{"formula": "an As vacancy with added O near the interface of Al2O3 on As-terminated GaAs(001)", "case": "0.7 Å into the GaAs from interface 1, the upper As-terminated (001) face of GaAs against Al2O3", "xc": "HISS", "remark": "one site in one model; a metastable level in HSE06; the glass itself may hold the carrier; the same calculation in HSE06 missed its lab check", "energy of the +1/0 transition level relative to the valence-band edge of GaAs [eV]": 1.10}